First-principles data

Q: What does DFT (r2SCAN) give for the magnesium titanium tantalum nitride Mg₂TiTa₂N₆ [C2/m, No. 12]?
A: The electron effective mass is 0.55 electron masses.

Task: estimate the r2SCAN+rVV10 result for Li₆GeI₈ [Fm3̄m, No. 225].
Answer: electron effective mass 0.44 electron masses